Computed values

Task: estimate the r2SCAN+rVV10 result for the reaction Hf(NMe2)4 → C8H23HfN4* + H* (by C-H scission; Hf(NMe2)4 = tetrakis(dimethylamido)hafnium) at a full inhibitor layer of phenylphosphonic acid (bound by PhPO3H2 → PC6H6O3* + ½ H2; 2.0 per nm²), less one molecule per cell, on bare W(110) (1.48 nm² cell) (remark: not checked against measurements).
Answer: apparent activation energy relative to the separated reactants -2.28 eV, surface reaction barrier starting from the adsorbed state 0.32 eV, change in transition-state energy on inhibition, inhibited minus uninhibited, most favourable site on each surface 1.34 eV and ΔE, separated reactants → adsorbed products -2.95 eV

Task: estimate the optB88-vdW//r2SCAN+rVV10 result for the reaction Co(CO)3(NO) → O* + C3CoNO3* at a full inhibitor layer of aniline (bound by aniline → C6H6N* + ½ H2; 4.5 per nm²) on TiN (100), bare (simulation cell cross-section 1.78 nm²) (remark: not checked against measurements).
Answer: apparent activation energy relative to the separated reactants 1.81 eV, surface reaction barrier starting from the adsorbed state 2.19 eV, change in transition-state energy on inhibition, inhibited minus uninhibited, most favourable site on each surface 3.45 eV and ΔE, separated reactants → adsorbed products 0.01 eV

Q: What does rev-vdW-DF2//r2SCAN+rVV10 give for the reaction MoCl5 → MoCl4* + Cl* at a full inhibitor layer of butylphosphonic acid (bound by BuPO3H2 → PC4H10O3* + ½ H2; 5.2 per nm²), less one molecule per cell, on bare TaN(100) (cubic, distorted) (simulation cell cross-section 1.54 nm²) (remark: not checked against measurements; its electronic state is in doubt; the ideal slab's distortion is peculiar to this cell; the reference layer relaxed to a lower form; the top may be a constrained point on the way into the layer)?
A: The apparent activation energy relative to the separated reactants is -0.60 eV and the change in transition-state energy on inhibition, inhibited minus uninhibited, most favourable site on each surface is 5.98 eV.

Task: estimate the r2SCAN+rVV10 result for the reaction O-[C4H11Si]* + MoO2Cl2 → O-MoOCl2(O[C4H11Si])* at a full inhibitor layer of butylsilane (bound by SiH3(nBu) + H* → SiC4H11* + H2; 2.7 per nm²), less one molecule per cell, on amorphous Al2O3 with 7.2 OH per nm² (1.11 nm² cell) (remark: not checked against measurements; an unconfirmed saddle; one patch of a glass that a learned potential made; the slab has a lower form; the top may be a constrained point on the way into the layer).
Answer: apparent activation energy relative to the separated reactants -0.21 eV and surface reaction barrier starting from the adsorbed state 0.59 eV

Task: estimate the ωB97M-V//r2SCAN+rVV10 result for the reaction O-[C3H9Si]* + HfCl4 → O-HfCl3* + [C3H9Si]Cl at a full inhibitor layer of (dimethylamino)trimethylsilane (bound by SiMe3(NMe2) + H* → SiC3H9* + C2H7N; 3.1 per nm²) on hydroxylated (-111) surface of monoclinic HfO2 with terminal and bridging OH coverages of 2.3 and 2.3 nm⁻², respectively (simulation cell cross-section 1.31 nm²) (remark: not checked against measurements; a higher saddle may lie on the way).
Answer: apparent activation energy relative to the separated reactants 1.87 eV and surface reaction barrier starting from the adsorbed state 2.27 eV

Q: What does optB88-vdW//r2SCAN+rVV10 give for the reaction MoO2Cl2 → MoOCl2* + O* at a full inhibitor layer of butanethiol (bound by BuSH → C4H9S* + ½ H2; 5.0 per nm²), less one molecule per cell, on Mo(110)-(2×1)-O (0.5 ML, threefold hollow sites) (simulation cell cross-section 1.82 nm²) (remark: not checked against measurements; from a constrained structure, not a true saddle; the inhibitors move aside, over an unknown barrier; the reference layer relaxed to a lower form; the top may be a constrained point on the way into the layer)?
A: The apparent activation energy relative to the separated reactants is 0.04 eV and the change in transition-state energy on inhibition, inhibited minus uninhibited, most favourable site on each surface is 1.92 eV.

Q: What does optB88-vdW//r2SCAN+rVV10 give for the reaction O-H* + HfCl4 → O-HfCl3* + HCl at a full inhibitor layer of (dimethylamino)trimethylsilane (bound by SiMe3(NMe2) + H* → SiC3H9* + C2H7N; 2.8 per nm²) on native oxide of Co metal (wurtzite CoO(0001) model, 5.7 bridging OH groups per nm²) (simulation cell cross-section 1.40 nm²) (remark: not checked against measurements; from a constrained structure, not a true saddle; the inhibitors move aside, over an unknown barrier; the top may be a constrained point on the way into the layer; this method nearly closes the oxide's gap)?
A: The apparent activation energy relative to the separated reactants is 1.22 eV and the change in transition-state energy on inhibition, inhibited minus uninhibited, most favourable site on each surface is 3.49 eV.

Task: estimate the r2SCAN+rVV10 result for the reaction MoO2Cl2 → MoOCl2* + O* at a full inhibitor layer of butanethiol (bound by BuSH → C4H9S* + ½ H2; 6.5 per nm²), less one molecule per cell, on NiAl (110), bare (simulation cell cross-section 0.92 nm²) (remark: not checked against measurements; from a constrained structure, not a true saddle; the inhibitors move aside, over an unknown barrier; the reference layer relaxed to a lower form; the top may be a constrained point on the way into the layer).
Answer: apparent activation energy relative to the separated reactants -0.04 eV and change in transition-state energy on inhibition, inhibited minus uninhibited, most favourable site on each surface 2.04 eV